Simulation summary

According to rev-vdW-DF2//r2SCAN+rVV10, AlCl3 on the hydroxylated (001) facet of monoclinic-phase HfO2 bearing 7.6 bridging OH nm⁻² (coverage 0.95 per nm², reacted: split into AlCl2 (on Hf and O) and Cl (on Hf), 1 Al-Cl bond opened) (remark: not checked against measurements; counts from the monomer, though the vapour can be largely dimers; other products may be lower) has a reactive adsorption energy from the gas (negative if exothermic) of -2.89 eV.
At the rev-vdW-DF2//r2SCAN+rVV10 level, SiMe3Cl adsorbed on bare monoclinic ZrO2(-111) (coverage 0.75 per nm², reacted: split into SiC3H9 (on O) and Cl (on Zr), 1 Si-Cl bond opened) (remark: not checked against measurements; other products may be lower) shows a reactive adsorption energy from the gas (negative if exothermic) of -2.12 eV.
At the rev-vdW-DF2 level, adsorption of Si2H6 on Ta-terminated θ-TaN(0001) (bare) (coverage 1.12 per nm², reacted: split into 2 × SiH3 (on Ta), 1 Si-Si bond opened) (remark: the same calculation in r2SCAN+rVV10 missed its lab check; the surface is metastable, as it has a lower form; other products may be lower) shows a reactive adsorption energy from the gas (negative if exothermic) of -5.33 eV.
According to rev-vdW-DF2//r2SCAN+rVV10, HBr on a hydroxylated hexagonal La2O3(0001) slab with 10.0 surface OH per nm² (coverage 0.83 per nm², reacted: split into Br (on La) and H (on O), 1 Br-H bond opened) (remark: not checked against measurements; one of several forms of this termination; the surface is metastable, as it has a lower form; other products may be lower) has a reactive adsorption energy from the gas (negative if exothermic) of -2.19 eV.
According to ωB97M-V//r2SCAN+rVV10, adsorption structure of BF3 on dehydrated a-SiO2 bearing 1.4 free OH nm⁻² and strained, surface-exposed silicon atoms (coverage 0.69 per nm², reacted: split into BF2 (on O) and F (on Si), 1 B-F bond opened) (remark: the same calculation in r2SCAN+rVV10 missed its lab check; one small patch, and a learned potential made the glass; the surface is metastable, as it has a lower form; other products may be lower) has a reactive adsorption energy from the gas (negative if exothermic) of -3.29 eV.
At the RPBE level, O2 on TiN(111) terminated by a complete O layer in the following N positions, with H on one third of the O (coverage 1.08 per nm², reacted: O2H (with H from the surface, on Ti)) (remark: not checked against measurements; an idealized termination; other products may be lower) shows a reactive adsorption energy from the gas (negative if exothermic) of -2.33 eV.
At the r2SCAN+rVV10 level, SiMeCl3 adsorbed on bare Ge(100), with buckled dimers (p(2×2)) (coverage 0.78 per nm², reacted: split into SiCH3Cl2 (on Ge) and Cl (on Ge), 1 Si-Cl bond opened) (remark: this method missed its lab check; other products may be lower) shows a reactive adsorption energy from the gas (negative if exothermic) of -1.68 eV.
At the r2SCAN+rVV10 in VASP level, SiH4 adsorbed on bare Ni(111) (coverage 1.20 per nm², reacted: split into SiH3 (on Ni) and H (on Ni), 1 Si-H bond opened) (remark: this method missed its lab check) shows a reactive adsorption energy from the gas (negative if exothermic) of -2.46 eV.
At the r2SCAN+rVV10 level, SiH3(NMe2) adsorbed on bare Si0.5Ge0.5(100), with buckled dimers (p(2×2)) (coverage 0.82 per nm², reacted: split into SiH3 (on Ge) and C2H6N (on Si), 1 Si-N bond opened) (remark: this method missed its lab check; one random arrangement of the alloy; other products may be lower) shows a reactive adsorption energy from the gas (negative if exothermic) of -2.10 eV.
According to rev-vdW-DF2, Si2Cl6 adsorbed on the clean Ta(110) surface (coverage 0.81 per nm², reacted: split into SiCl (on Ta), 5 × Cl (on Ta) and Si (on Ta), 1 Si-Si and 5 Si-Cl bonds opened) (remark: the same calculation in r2SCAN+rVV10 missed its lab check; other products may be lower) has a reactive adsorption energy from the gas (negative if exothermic) of -10.31 eV.
According to HSE06-D3//r2SCAN+rVV10, hexafluoroacetylacetone (enol) adsorbed on bare Cu2O(111) (coverage 0.81 per nm², reacted: split into C5HO2F6 (on Cu) and H (on O), 1 O-H bond opened) (remark: not checked against measurements; other products may be lower) has a reactive adsorption energy from the gas (negative if exothermic) of -1.86 eV.
According to rev-vdW-DF2, SiI4 adsorbed on bare NiSi(010), in the setting Pnma, whose b is the shortest axis (coverage 0.89 per nm², reacted: split into SiI2 (on Ni and Si) and 2 × I (on Ni and Si), 2 I-Si bonds opened) (remark: not checked against measurements; the thin slab distorts; the surface is metastable, as it has a lower form; other products may be lower) has a reactive adsorption energy from the gas (negative if exothermic) of -3.92 eV.